First-principles data

## hydroxylated (101) face of α-cristobalite SiO2 with 4.9 OH nm⁻² present as single silanols, band of the rock of CH3 bonded to Si (the highest in wavenumber of 3 such; 2 modes per cell) at the reacting site after the step O-H* + SiMe3(OMe) → O-SiMe2(OMe)* + CH4, 1.6 nm² per periodic cell
r2SCAN+rVV10 results
remark: such values missed their lab check in r2SCAN+rVV10; the product may have lower forms
ν̃_harm of the band's lowest-wavenumber component: 840 cm-1
harmonic wave number of the uppermost mode in the band: 868 cm-1
band position in the harmonic approximation with the electric vector perpendicular to the surface: 846 cm-1
harmonic vibrational wavenumber for polarisation in the surface plane: 841 cm-1

## Si(100)-(2×1) surface made up of H–Si–Si–NH2 dimers with all NH2 groups on one side of the row, band of the Si-N stretch of NH2 bonded to Si (4 modes per cell) at the reacting site before the step N-H* + MoO2Cl2 → N-MoO2Cl* + HCl, 1.2 nm² per periodic cell
r2SCAN+rVV10 results
ν̃_harm of the band's lowest-wavenumber component: 794 cm-1
harmonic wave number of the uppermost mode in the band: 818 cm-1

## β-Si3N4(0001) with 6.0 NH2/nm² and 6.0 NH/nm², band of the antisymmetric Si-N stretch of NH bonded to two Si (3 modes per cell) at the reacting site before the step N-H* + HfI4 → N-HfI3* + HI, 1.5 nm² per periodic cell
r2SCAN+rVV10 results
remark: such values missed their lab check in r2SCAN+rVV10; less sure, as it couples to atoms that were held
ν̃_harm of the band's lowest-wavenumber component: 944 cm-1
harmonic wave number of the uppermost mode in the band: 957 cm-1
band position in the harmonic approximation with the electric vector perpendicular to the surface: 946 cm-1
harmonic vibrational wavenumber for polarisation in the surface plane: 951 cm-1